DFT results

formula, space group, functional, result
RaBaMn4P4, P4/mmm, DFT-r2SCAN, largest atomic moment 3.73 μB; magnetisation 0.00 T; lead of parallel spins over the best other order -508 meV per magnetic atom
CrIClF, Fddd, r²SCAN+U, largest atomic moment 2.48 μB; magnetisation 0.00 T; lead of parallel spins over the best other order -13 meV per magnetic atom
MnNi3N, P4/mmm, DFT-r2SCAN, largest atomic moment 3.08 μB; magnetisation 1.11 T; size of the spin polarisation at Fermi level 49 %; lead of parallel spins over the best other order 61 meV per magnetic atom
CrTh2VS6, P21/m, DFT-r2SCAN, largest atomic moment 3.28 μB; magnetisation 0.00 T; lead of parallel spins over the best other order -31.2 meV per magnetic atom